First-principles data

compound	space group	method	remark	splitting between the lowest and next conduction bands at the conduction band minimum [eV]	closest approach in energy of the next band to the lowest conduction band in the vicinity of the CBM [eV]	maximum eigenvalue of the hole effective-mass tensor [m0]
NaBi(BO3)2	R-3	r2SCAN	or more	5.00	5.00	50